TiN (Fm-3m, cubic), atomic carbon adsorbed on the (100) surface, ideal unreconstructed (501) vicinal, 10.5 Å terraces, steps running along [010], C decorating the step at a linear density of 1/8.4 Å⁻¹ and bonded to 1 N and 1 Ti, all at the step edge | r2SCAN+rVV10 on rescaled PBEsol geometries (remark: not checked against measurements; a single point with large forces left, so relaxing it would change the energy; the surface rearranges with the guest at the step, so a lower structure may exist) | energy relative to its best terrace site: -1.10 eV
Cu (Fm-3m, cubic), atomic silicon adsorbed on the (111) surface, non-reconstructed (332) vicinal, 11.7 Å terraces separated by close-packed type-B steps with triangular microfacets, Si at 7.6 Å intervals along the step, each binding 1 step-bottom, 2 step-edge and 2 terrace Cu | r2SCAN+rVV10 on rescaled PBEsol geometries (remark: not checked against measurements) | energy relative to its best terrace site: -0.90 eV